[HISS] (V_N + H) near the interface of polar-oriented GaN with overlying Si3N4, 6.0 Å deep in GaN, interface 2, N-face (000-1) GaN/Si3N4 (remark: one site in one model; not checked against measurements): binding energy (positive if bound) relative to a free H atom (charge +1 before and after) = 1.24 eV, binding energy (positive if bound) relative to a free H atom (charge 0 before and after) = 2.42 eV, binding energy (positive if bound) relative to a free H atom (charge -1 before and after) = 1.86 eV, binding energy (positive if bound) relative to a free H atom (Fermi level at the CBM of GaN) = 2.06 eV